First-principles data

Crystal & Space group & Case & Functional & IP [eV] \\
\hline
α-silver gallium oxide(11-20) surface & R-3m & film 9.0 angstroms in thickness & GGA-PBEsol & 5.29 \\